Computed values

Mg2Cd2Te3Se (space group C2), self-trapped electron
functional: r2SCAN+rVV10
remark: no self-trapped carrier was found
trapping energy: 0.00 eV